monoclinic In3Sc2YTe6 (space group C2/m)
functional: HSE06
bandgap calculated with spin–orbit coupling (SOC): 0.00 eV

cubic ZrPuF6 (space group Fm-3m)
functional: r²SCAN
bandgap calculated with spin–orbit coupling (SOC): 0.00 eV

orthorhombic Sn2InPd2 (space group Pmmn)
functional: r²SCAN
bandgap calculated with spin–orbit coupling (SOC): 0.00 eV

monoclinic PtCoTi3 (space group P21/m)
functional: r²SCAN
bandgap calculated with spin–orbit coupling (SOC): 0.00 eV

monoclinic Pu2Rb5F12 (space group C2/m)
functional: r²SCAN
bandgap calculated with spin–orbit coupling (SOC): 0.00 eV

CaAu8Ga4 (space group I4/mmm)
functional: r²SCAN
bandgap calculated with spin–orbit coupling (SOC): 0.00 eV

monoclinic Tl2Rb2Te2S (space group C2/m)
functional: r2SCAN+rVV10
bandgap calculated with spin–orbit coupling (SOC): 0.00 eV

orthorhombic SnAuCu14 (space group Amm2)
functional: r²SCAN
bandgap calculated with spin–orbit coupling (SOC): 0.00 eV

tetragonal HfMg2Sc2 (space group I4/mmm)
functional: r²SCAN
bandgap calculated with spin–orbit coupling (SOC): 0.00 eV

orthorhombic RuWTa14 (space group Cmmm)
functional: r²SCAN
bandgap calculated with spin–orbit coupling (SOC): 0.00 eV

monoclinic BiY5Se4 (space group C2/m)
functional: HSE06
bandgap calculated with spin–orbit coupling (SOC): 0.00 eV

hexagonal AuHf4C2Sb (space group P-6m2)
functional: r²SCAN
bandgap calculated with spin–orbit coupling (SOC): 0.00 eV